Calculations on an In atom (bonded to 6 O at 2.15 to 2.28 Å) in amorphous oxide of In and Zn in the atomic ratio 5:1 (pristine structure from quench run 4) with r2SCAN with semicore states (remark: such values missed their lab check, which had only other elements; a learned potential made the glass) yield a C_Q (e²qQ/h) of ¹¹⁵In of -87 MHz.

Calculations on the aqueous-phase reaction between HBr and Zn(OH)(SH)(H$_2$O)$_2$ forming H$_2$S and ZnBr(OH)(H$_2$O)$_2$ (pure water as a continuum only, non-dissociated solutes at 1 mol/L) with PBE0-D3(BJ)/SMD//B3LYP-D4 (remark: checked against only a few measurements) yield a Δ$_r$G(25 °C) of -69.1 kJ mol⁻¹.

Calculations on the copper–calcium complex (Cu$_\text{i}$–Ca$_\text{Al}$) in alpha-aluminum oxide (charge -1, spin 1/2, about C3 symmetry, nucleus: Ca with 9 O at 2.04 to 2.80 Å, part of the defect, 2.7 Å from the atom with the most spin) with hybrid DFT (HSE06) (remark: this charge is never the stable one) yield a calcium-43 NQCC of -8.82 MHz, a nuclear quadrupole coupling asymmetry η of 0.00 and a spin-up minus spin-down electron count in the atom's Voronoi cell of 0.000 electrons.

With PBEsol on HSE06 geometries, we obtain for the phosphorus–germanium complex (P$_\text{Si}$–Ge$_\text{Si}$) in β-silicon nitride (charge 0, spin 1/2, about C1 symmetry, nucleus: N with 2 Si at 1.70 to 1.71 Å and 1 Ge at 1.86 Å, 1.86 Å from the atom with the most spin) (remark: this charge is never the stable one) a ¹⁴N isotropic hyperfine coupling constant of 15.2 MHz, an axial part b of the ¹⁴N hyperfine interaction (A∥ = a$_{iso}$ + 2b) of 1.37 MHz, a ¹⁴N NQCC of -2.34 MHz and a spin-up minus spin-down electron count in the atom's Voronoi cell of 0.032 electrons.

With DFT (r2SCAN), we obtain for charge-compensated Y/Gd co-doped polar orthorhombic ZrO$_2$ (Pca2_1) with Y on 3.12% and Gd on 3.12% of cation sites and vacancies on 1.56% of O sites (fully relaxed, one Zr$_{30}$YGdO$_{63}$ SQS, uniform switching through the tetragonal P4_2/nmc structure) (remark: not checked against measurements) a polarization reversal barrier of 32.6 meV per formula unit, a total energy change on polarization reversal with the dopant configuration frozen of 16.7 meV per formula unit and a P$_s$ = ΔP/2 along the c axis of 46.0 μC/cm².

Calculations on an N atom (in C2H6N; bonded to 2 C, and to 2 Ta of the surface) of the adsorbed product of the step Ti(NMe2)4 → Ti(NMe2)3* + NMe2* on Ta(110) (clean surface) (adsorption density 0.81 nm⁻²) with PBEsol ΔSCF on r2SCAN+rVV10 geometries (remark: its lab check passed, but had no case like this; the product may have lower forms) yield a N 1s core-level binding energy relative to E$_F$ (calibrated against one experimental peak) of 398.74 eV.

Calculations on the H interstitial near the amorphous Al$_2$O$_3$/monolayer MoS$_2$ interface (0.4 Å deep on the ML MoS$_2$ side of interface 2, +1 charge state bonded to 1 O, -1 charge state bonded to 1 Al) with r2SCAN+rVV10 (remark: one site in one model; shallow levels aren't counted; its depth differs with its charge) yield an energetically favored charge state with E$_F$ at the top of the valence band of monolayer MoS$_2$ of 1 e and a ground-state defect charge q with ε$_F$ at the monolayer MoS$_2$ conduction-band minimum of -1 e.

Calculations on an O atom (neighbours Ga at 1.92 Å (which has 4 O), In at 2.23 Å (4 O), In at 2.23 Å (6 O); 3.18 Å from the defect) at an O vacancy with one H 3.8 Å away (charge 0; as H on metal; the missing O was bonded to 1 In and 2 Ga; the metals nearest to the vacant site are In at 1.5 Å, Ga at 1.8 Å, Zn at 2.3 Å, Ga at 2.8 Å and Zn at 3.7 Å) in In-Ga-Zn oxide (amorphous, 1:2:1 metal atomic ratio) with DFT (r2SCAN) (remark: not checked against measurements; a learned potential made the glass; this form is never the stable one in HSE06) yield a ¹⁷O a$_{iso}$ of -36.2 MHz, a smallest-magnitude principal value of the ¹⁷O hyperfine tensor of -19.6 MHz, a principal ¹⁷O hyperfine coupling constant of intermediate magnitude of -19.9 MHz and a ¹⁷O hyperfine tensor eigenvalue of greatest magnitude of -69.2 MHz.

With r2SCAN+rVV10, we obtain for the band of the bend of OH bonded to Si (mixed with the Si-O stretch of OH bonded to Si; motion of the slab's own bonds; the highest in wavenumber of 3 such; 2 modes per cell) at the reacting site before the step O-H* + O-Si(nPr)Cl2* → (O)2Si(nPr)Cl* + HCl (earlier: Si(nPr)Cl3 binds at O-H and loses Cl as HCl) on amorphous SiO$_2$ slab bearing 4.1 OH per square nanometer of surface (supercell cross-section 1.5 nm²) (remark: such values missed their lab check in r2SCAN+rVV10; one small patch, and a learned potential made the glass) a mean harmonic wavenumber weighted by IR intensity of 1041 cm-1 and a harmonic band position after H → D exchange of 931 cm-1.

With r2SCAN+rVV10//rev-vdW-DF2, we obtain for the reaction Ir(C2H4)2(acac)(g) → Ir(s) + C2H4(g) + 5/2 C2H2(g) + 2 CO(g) + 3 H2(g) (acac: acetylacetonate) (remark: this method missed its lab check, putting depositions too far uphill) a reaction energy (electronic) of 9.40 eV, a free energy of reaction, ΔG$_r$, at 200 °C and a partial pressure of 1 bar for each gas of 3.10 eV, a free energy of reaction, ΔG$_r$, at 300 °C and a partial pressure of 1 bar for each gas of 2.01 eV and a free energy of reaction, ΔG$_r$, at 400 °C and a partial pressure of 1 bar for each gas of 0.90 eV.

With PBEsol + defect scattering theory, we obtain for a fluorine interstitial defect (F$_\text{i}$) in Ni$_2$Al$_3$ [P-3m1] (one host Ni atom pushed out of its lattice position) (remark: not checked against measurements; less reliable, as a host atom has left its site) an orientationally averaged specific residual resistivity (dilute limit) of 28.2 μΩ cm per at.%.

With DFT (r2SCAN), we obtain for a single added Co atom in borophosphosilicate glass of composition B:P:Si = 3:2:14 (charge state q = -1, electron chemical potential at midgap, average over the cells' most stable sites) (remark: not checked against measurements; the glass is a bond-switching model) a solution energy relative to bulk Co of 3.02 eV and an E$_{sol}$ vs. isolated Co atom of -1.61 eV.